Calculated properties

Formula; Case; Theory; Remark; Ground-state Bader charge of Ge [e]; Ge Bader charge (core-hole state, incl. hole charge) [e]
unpassivated germanium (100) in the p(2×2) tilted-dimer structure; "surface Ge atom (bonded to 3 Ge, and to N of the adsorbate; 0.6 Å below the adsorbate-free surface's top heavy atom; one of 2 alike) beside intact adsorbed HfCp(NMe2)3, 0.78 nm⁻² coverage"; r2SCAN on r2SCAN+rVV10 geometries; partly dissociated, with a bond stretched by over 18%; 0.34; 0.12